Calculated properties

We ran r2SCAN with independent particles and HSE06's gap, at 589 nm on Sr<sub>2</sub>AuO<sub>3</sub> (#12) and found that its double refraction at 589 nm (if that is longer than the direct-gap wavelength) is 4.028 and its sub-direct-gap refractive index n(589 nm) is 3.99.
When MoO<sub>2</sub>Cl<sub>2</sub> (#36) is calculated with r2SCAN with independent particles and HSE06's gap, at 589 nm, the double refraction at 589 nm (if that is longer than the direct-gap wavelength) is 0.407 and the sub-direct-gap refractive index n(589 nm) is 2.25.
When Pb<sub>4</sub>La<sub>2</sub>O<sub>7</sub> (#2) is calculated with r2SCAN with independent particles and HSE06's gap, at 589 nm, the double refraction at 589 nm (if that is longer than the direct-gap wavelength) is 0.103 and the sub-direct-gap refractive index n(589 nm) is 2.24.
We ran r2SCAN with independent particles and HSE06's gap, at 589 nm on Hg<sub>2</sub>WO<sub>4</sub> (#14) and found that its double refraction at 589 nm (if that is longer than the direct-gap wavelength) is 0.608 and its sub-direct-gap refractive index n(589 nm) is 2.40.
We ran r2SCAN with independent particles and HSE06's gap, at 589 nm on Ca2Hf5O12 (P-1) and found that its double refraction at 589 nm (if that is longer than the direct-gap wavelength) is 0.055 and its sub-direct-gap refractive index n(589 nm) is 2.01.
We ran r2SCAN with independent particles and HSE06's gap, at 589 nm on Pb<sub>4</sub>Lu<sub>2</sub>O<sub>7</sub> (#45) and found that its double refraction at 589 nm (if that is longer than the direct-gap wavelength) is 0.021 and its sub-direct-gap refractive index n(589 nm) is 2.34.
We ran r2SCAN with independent particles and HSE06's gap, at 589 nm on Y<sub>4</sub>Si<sub>3</sub>H<sub>4</sub>Br<sub>4</sub>F<sub>10</sub> (#2) and found that its double refraction at 589 nm (if that is longer than the direct-gap wavelength) is 0.362 and its sub-direct-gap refractive index n(589 nm) is 1.88.
When HfTiSn2O6 (R3) is calculated with r2SCAN with independent particles and HSE06's gap, at 589 nm, the double refraction at 589 nm (if that is longer than the direct-gap wavelength) is 0.105 and the sub-direct-gap refractive index n(589 nm) is 2.12.
When ZnSnO2 (Pbca) is calculated with r2SCAN with independent particles and HSE06's gap, at 589 nm, the double refraction at 589 nm (if that is longer than the direct-gap wavelength) is 0.027 and the sub-direct-gap refractive index n(589 nm) is 2.26.
We ran r2SCAN with independent particles and G0W0's gap, at 589 nm on DyTaN2Se (P3m1) (remark: 4f levels left out) and found that its double refraction at 589 nm (if that is longer than the direct-gap wavelength) is 0.134 and its sub-direct-gap refractive index n(589 nm) is 3.26.
We ran r2SCAN with independent particles and HSE06's gap, at 589 nm on Ba<sub>4</sub>Zr<sub>3</sub>TeO<sub>12</sub> (#229) and found that its double refraction at 589 nm (if that is longer than the direct-gap wavelength) is 0.000 and its sub-direct-gap refractive index n(589 nm) is 2.25.
When Mg3N2 (Ia-3) is calculated with r2SCAN with independent particles and G0W0's gap, at 589 nm, the double refraction at 589 nm (if that is longer than the direct-gap wavelength) is 0.000 and the sub-direct-gap refractive index n(589 nm) is 2.15.